{"compound": "SnGeSe2", "space_group": "No. 31", "method": "DFT (r2SCAN)", "⟨mh*⟩ parallel to the layers (r²SCAN) [mₑ]": 0.20}